First-principles data

crystal & symmetry & case & theory & substitution energy [eV] \\
\hline
Si5GeSn4 & C2 & Ga-on-Si substitution (site 5 of 5), sublattice concentration 1/15 & HSE06 hybrid DFT & 0.09 \\